Computed values

Compound; Space group; Functional; Calculated band gap [eV]
cubic Na4Al3Ti3O12Cl; P-43n; an optimally tuned hybrid; 8.0